Relaxed structures from a DFT study of the step RuCp2 → Ru(C5H5)* + C5H5* on bare Rh(111)

They can include metastable forms, forms that only their symmetry keeps from distorting, and reference structures, such as a clean host or a free molecule. Many lattices were held, and may come from another functional. Learned potentials proposed many of the starting structures, and made any amorphous part.

A slab (10 C, 10 H, 64 Rh and 1 Ru atoms), relaxed in r2SCAN+rVV10 with the first 32 atoms held:
85
Lattice="10.7142 0 0 -5.3571 9.2788 0 0 0 20" pbc="T T F"
Rh 0 1.546 4.75
Rh 2.679 1.546 4.75
Rh 5.357 1.546 4.75
Rh 8.036 1.546 4.75
Rh -1.339 3.866 4.75
Rh 1.339 3.866 4.75
Rh 4.018 3.866 4.75
Rh 6.696 3.866 4.75
Rh -2.679 6.186 4.75
Rh 0 6.186 4.75
Rh 2.679 6.186 4.75
Rh 5.357 6.186 4.75
Rh -4.018 8.506 4.75
Rh -1.339 8.506 4.75
Rh 1.339 8.506 4.75
Rh 4.018 8.506 4.75
Rh 1.339 0.773 6.937
Rh 4.018 0.773 6.937
Rh 6.696 0.773 6.937
Rh 9.375 0.773 6.937
Rh 0 3.093 6.937
Rh 2.679 3.093 6.937
Rh 5.357 3.093 6.937
Rh 8.036 3.093 6.937
Rh -1.339 5.413 6.937
Rh 1.339 5.413 6.937
Rh 4.018 5.413 6.937
Rh 6.696 5.413 6.937
Rh -2.679 7.732 6.937
Rh 0 7.732 6.937
Rh 2.679 7.732 6.937
Rh 5.357 7.732 6.937
Rh 2.674 0.026 9.117
Rh 5.356 0.012 9.092
Rh 8.027 0.003 9.1
Rh 10.703 0.013 9.096
Rh 1.337 2.325 9.117
Rh 4.004 2.324 9.11
Rh 6.682 2.309 9.094
Rh 9.379 2.306 9.102
Rh 0.013 4.632 9.116
Rh 2.672 4.634 9.115
Rh 5.339 4.634 9.1
Rh 8.032 4.641 9.085
Rh -1.346 6.96 9.086
Rh 1.348 6.962 9.102
Rh 3.998 6.96 9.097
Rh 6.69 6.962 9.083
Rh -4.007 8.488 11.248
Rh -0.044 1.532 11.258
Rh 5.362 1.54 11.258
Rh 8.017 1.669 11.28
Rh -1.373 3.892 11.25
Rh 4.023 3.878 11.326
Rh 6.683 3.881 11.252
Rh -2.691 6.186 11.253
Rh -0.037 6.196 11.256
Rh 2.667 6.219 11.259
Rh 5.36 6.169 11.252
Rh 4.138 8.429 11.284
Rh -1.362 8.491 11.255
Rh 1.222 8.454 11.279
Rh 2.667 1.521 11.435
Rh 1.297 3.891 11.43
Ru 2.696 9.273 13.057
C 3.326 2.131 13.426
C 1.192 3.115 13.447
C 3.511 3.592 13.362
C 2.157 4.172 13.418
C 1.924 1.835 13.45
H 1.497 0.919 13.842
H 4.095 1.457 13.788
H 0.185 3.213 13.839
H 1.963 5.18 13.772
H 4.335 4.066 13.894
C 7.147 0.822 14.929
H 6.377 1.581 14.897
H 3.062 7 14.914
C 2.868 8.063 14.936
H 0.633 8.183 14.861
C 1.587 8.689 14.906
C 8.551 1.067 14.951
H 9.02 2.04 14.954
H 4.93 8.924 14.959
C 3.862 9.085 14.954

A slab (10 C, 10 H, 64 Rh and 1 Ru atoms), relaxed in rev-vdW-DF2 with the first 32 atoms held:
85
Lattice="10.7142 0 0 -5.3571 9.2788 0 0 0 20" pbc="T T F"
Rh 0 1.546 4.75
Rh 2.679 1.546 4.75
Rh 5.357 1.546 4.75
Rh 8.036 1.546 4.75
Rh -1.339 3.866 4.75
Rh 1.339 3.866 4.75
Rh 4.018 3.866 4.75
Rh 6.696 3.866 4.75
Rh -2.679 6.186 4.75
Rh 0 6.186 4.75
Rh 2.679 6.186 4.75
Rh 5.357 6.186 4.75
Rh -4.018 8.506 4.75
Rh -1.339 8.506 4.75
Rh 1.339 8.506 4.75
Rh 4.018 8.506 4.75
Rh 1.339 0.773 6.937
Rh 4.018 0.773 6.937
Rh 6.696 0.773 6.937
Rh 9.375 0.773 6.937
Rh 0 3.093 6.937
Rh 2.679 3.093 6.937
Rh 5.357 3.093 6.937
Rh 8.036 3.093 6.937
Rh -1.339 5.413 6.937
Rh 1.339 5.413 6.937
Rh 4.018 5.413 6.937
Rh 6.696 5.413 6.937
Rh -2.679 7.732 6.937
Rh 0 7.732 6.937
Rh 2.679 7.732 6.937
Rh 5.357 7.732 6.937
Rh 2.673 0.025 9.127
Rh 5.353 0.011 9.103
Rh 8.026 0.003 9.11
Rh 10.702 0.013 9.106
Rh 1.337 2.326 9.135
Rh 4.003 2.325 9.123
Rh 6.68 2.311 9.105
Rh 9.376 2.309 9.113
Rh 0.012 4.632 9.129
Rh 2.672 4.635 9.13
Rh 5.34 4.635 9.11
Rh 8.032 4.641 9.097
Rh -1.347 6.961 9.099
Rh 1.345 6.962 9.113
Rh 3.999 6.96 9.107
Rh 6.689 6.962 9.095
Rh -0.043 1.533 11.276
Rh 5.36 1.542 11.274
Rh 8.016 1.659 11.296
Rh -1.373 3.891 11.268
Rh 4.021 3.879 11.339
Rh 6.684 3.881 11.269
Rh -2.693 6.187 11.272
Rh -0.036 6.197 11.274
Rh 2.667 6.22 11.277
Rh 5.359 6.173 11.269
Rh 4.125 8.437 11.301
Rh -4.011 8.491 11.263
Rh -1.361 8.493 11.273
Rh 1.231 8.461 11.297
Rh 1.298 3.89 11.447
Rh 2.667 1.524 11.451
Ru 2.696 9.277 13.103
C 3.524 3.598 13.387
C 2.166 4.179 13.444
C 1.934 1.833 13.477
C 3.341 2.133 13.451
C 1.197 3.116 13.475
H 4.117 1.456 13.819
H 1.971 5.193 13.806
H 1.507 0.911 13.879
H 0.186 3.215 13.877
H 4.356 4.077 13.919
H 0.631 8.189 14.928
C 7.155 0.836 14.983
C 8.565 1.081 14.996
H 6.38 1.601 14.957
H 9.039 2.061 14.996
H 3.071 6.995 14.97
C 2.879 8.067 14.989
C 1.593 8.697 14.965
H 4.953 8.929 15
C 3.877 9.092 14.998

A slab (10 C, 10 H, 64 Rh and 1 Ru atoms), relaxed in PBEsol with the first 32 atoms held:
85
Lattice="10.7142 0 0 -5.3571 9.2788 0 0 0 20" pbc="T T F"
Rh 0 1.546 4.75
Rh 2.679 1.546 4.75
Rh 5.357 1.546 4.75
Rh 8.036 1.546 4.75
Rh -1.339 3.866 4.75
Rh 1.339 3.866 4.75
Rh 4.018 3.866 4.75
Rh 6.696 3.866 4.75
Rh -2.679 6.186 4.75
Rh 0 6.186 4.75
Rh 2.679 6.186 4.75
Rh 5.357 6.186 4.75
Rh -4.018 8.506 4.75
Rh -1.339 8.506 4.75
Rh 1.339 8.506 4.75
Rh 4.018 8.506 4.75
Rh 1.339 0.773 6.937
Rh 4.018 0.773 6.937
Rh 6.696 0.773 6.937
Rh 9.375 0.773 6.937
Rh 0 3.093 6.937
Rh 2.679 3.093 6.937
Rh 5.357 3.093 6.937
Rh 8.036 3.093 6.937
Rh -1.339 5.413 6.937
Rh 1.339 5.413 6.937
Rh 4.018 5.413 6.937
Rh 6.696 5.413 6.937
Rh -2.679 7.732 6.937
Rh 0 7.732 6.937
Rh 2.679 7.732 6.937
Rh 5.357 7.732 6.937
Rh 2.675 0.024 9.093
Rh 5.357 0.013 9.075
Rh 8.028 0.002 9.085
Rh 10.703 0.013 9.08
Rh 1.337 2.325 9.099
Rh 4.005 2.325 9.091
Rh 6.681 2.309 9.078
Rh 9.378 2.304 9.085
Rh 0.011 4.632 9.094
Rh 2.672 4.635 9.096
Rh 5.341 4.634 9.078
Rh 8.032 4.641 9.065
Rh -1.346 6.96 9.067
Rh 1.348 6.963 9.085
Rh 3.998 6.961 9.08
Rh 6.691 6.961 9.065
Rh -0.039 1.531 11.223
Rh 5.363 1.54 11.221
Rh 8.018 1.669 11.24
Rh -1.373 3.892 11.206
Rh 6.687 3.883 11.209
Rh -2.691 6.185 11.211
Rh -0.036 6.196 11.211
Rh 2.669 6.218 11.223
Rh 5.364 6.17 11.21
Rh 4.139 8.429 11.244
Rh -4.005 8.483 11.204
Rh -1.359 8.49 11.211
Rh 1.223 8.454 11.241
Rh 4.023 3.876 11.27
Rh 2.67 1.519 11.373
Rh 1.297 3.891 11.367
Ru 2.698 9.272 13.017
C 3.335 2.132 13.343
C 3.515 3.595 13.29
C 2.161 4.176 13.335
C 1.927 1.832 13.366
C 1.192 3.112 13.363
H 4.109 1.457 13.724
H 1.966 5.188 13.708
H 1.501 0.912 13.78
H 0.183 3.211 13.777
H 4.343 4.072 13.833
H 6.378 1.602 14.832
H 0.623 8.192 14.806
C 1.587 8.699 14.847
C 7.152 0.835 14.865
C 8.561 1.076 14.883
H 9.037 2.056 14.881
H 3.06 6.993 14.858
C 2.87 8.066 14.877
H 4.946 8.922 14.893
C 3.869 9.088 14.889
